Calculated properties

scheelite-type ZnCaF<sub>4</sub>, neutral vacancy on the calcium sublattice, supercell size: 24 atoms, reference: pure elements by SevenNet-l3i5 (machine-learned potential) → formation enthalpy 13.10 eV
layered alpha-lithium aluminium oxide, neutral fluorine interstitial, in-plane biaxial strain of -0.75%, (0001) orientation (pseudocubic {111}), 28-atom simulation cell by r²SCAN+D4 → net magnetic moment of the simulation cell (spin only) 1 Bohr magnetons, largest atomic spin magnetic moment 0.460 Bohr magnetons